First-principles data

DFT-r2SCAN gives an H atom (of a hydroxyl; nearest O at 0.970 and 2.13 Å; its O has Zn at 2.12 Å (which has 4 O), In at 2.25 Å (5 O), In at 2.40 Å (6 O)) at interstitial H (charge +1; as a hydroxyl; nearest metals In at 2.8 Å, Zn at 2.9 Å, In at 3.0 Å, Zn at 3.0 Å and In at 3.1 Å) in low-density a-InGaZnO$_{4}$ (ρ = 5.24 g/cm³) (remark: such values missed their lab check, which had only other elements; a learned potential made the glass; includes a lasting rearrangement of the glass) a quadrupole coupling C_Q of ²H of 0.284 MHz and a field-gradient asymmetry η of 0.01.

DFT-r2SCAN predicts that an H atom (of a hydroxyl; nearest O at 0.972 and 2.37 Å; its O has In at 2.24 Å (which has 6 O), In at 2.25 Å (6 O), In at 2.46 Å (5 O)) at an O vacancy holding two H (charge +2; as one H on metal and a hydroxyl; the missing O was bonded to 4 In; nearest metals In at 2.1 Å, In at 2.2 Å, In at 2.3 Å, In at 2.7 Å and In at 3.6 Å) in amorphous In-Ga-Zn oxide (In:Ga:Zn = 4:1:1) (remark: such values missed their lab check, which had only other elements; a learned potential made the glass; includes a lasting rearrangement of the glass) has a quadrupole coupling C_Q of ²H of 0.283 MHz and a field-gradient asymmetry η of 0.02.

LAK on r²SCAN geometries gives an H atom (of a hydroxyl; nearest O at 0.995 and 1.68 Å; its O has In at 2.14 Å (which has 6 O), In at 2.25 Å (6 O), In at 2.27 Å (6 O)) at an O vacancy holding two H (charge +2; as one H on metal and a hydroxyl; the missing O was bonded to 1 In and 2 Ga; nearest metals In at 1.8 Å, Ga at 1.8 Å, Ga at 2.7 Å, Ga at 2.9 Å and Ga at 3.5 Å) in a-In-Ga-O (cation ratio In:Ga = 3:1) (remark: such values missed their lab check, which had only other elements; a learned potential made the glass) a quadrupole coupling C_Q of ²H of 0.199 MHz and a field-gradient asymmetry η of 0.02.